Simulation summary

Q: What does r2SCAN meta-GGA give for the FeCoZn(100) surface (I4mm) (11.4 Å thick layer)?
A: The electronic density of states near the Fermi level (within about 0.2 eV) is 0.363 states/eV per atom, the near-E_F spin polarization is -14.11 % and the maximum local spin moment is 3.087 μB.

Q: What does r2SCAN meta-GGA give for the (111) surface of Ti3Sb (Pm-3m) (4.7 Å film)?
A: The electronic density of states near the Fermi level (within about 0.2 eV) is 1.489 states/eV per atom.

Task: estimate the HSE06 hybrid DFT result for the Ir3PtAl4(110) surface (P4/mmm) (4.1 Å thick layer).
Answer: electronic density of states near the Fermi level (within about 0.2 eV) 0.412 states/eV per atom

Task: estimate the DFT (PBEsol) result for the Y5CS5(100) surface (C2/m) (17.2 Å thick layer).
Answer: electronic density of states near the Fermi level (within about 0.2 eV) 0.231 states/eV per atom

Task: estimate the vdW-DF3-opt1 result for the AgInBi(001) surface (Immm) (17.6 Å thick layer) (remark: doubtful).
Answer: electronic density of states near the Fermi level (within about 0.2 eV) 0.446 states/eV per atom

Q: What does HSE06 hybrid DFT give for the BaCaPt(100) surface (P4/nmm) (4.7 Å thick layer) (remark: doubtful)?
A: The electronic density of states near the Fermi level (within about 0.2 eV) is 0.525 states/eV per atom.

Q: What does optB86b-vdW give for the TaPdZn2(110) surface (P4/mmm) (6.1 Å thick layer) (remark: doubtful: the k-mesh, or the interpolation on it, may be too coarse)?
A: The electronic density of states near the Fermi level (within about 0.2 eV) is 0.797 states/eV per atom.

Q: What does vdW-DF give for the CaScCu2Ga2(11-20) surface (P-3m1) (4.3 Å thick layer)?
A: The electronic density of states near the Fermi level (within about 0.2 eV) is 0.618 states/eV per atom.

Task: estimate the DFT-LDA result for the Ir5CuAl4(110) surface (P4/mmm) (4.2 Å thick layer).
Answer: electronic density of states near the Fermi level (within about 0.2 eV) 0.881 states/eV per atom

Q: What does r2SCAN-L give for ScHfP2 (I4_1/amd)?
A: The electronic density of states near the Fermi level (within about 0.2 eV) is 0.341 states/eV per atom.

Task: estimate the r2SCAN meta-GGA result for the PtPd2Au(11-20) surface (C2/m) (4.2 Å thick layer).
Answer: electronic density of states near the Fermi level (within about 0.2 eV) 1.933 states/eV per atom

Task: estimate the optB88-vdW result for the (010) surface of IrRhAl4 (C2/m) (5.4 Å film) (remark: doubtful).
Answer: electronic density of states near the Fermi level (within about 0.2 eV) 0.618 states/eV per atom